First-principles data

Calculations on ordered HgS₀.₂₅Se₀.₂₅Te₀.₅ in P3m1 with r2SCAN yield a formation energy of -0.19 eV/atom. Calculations on RbNbO3 in R3m (on the lattice of KNbO3) with LDA (VWN) yield a computed bandgap of 2.44 eV.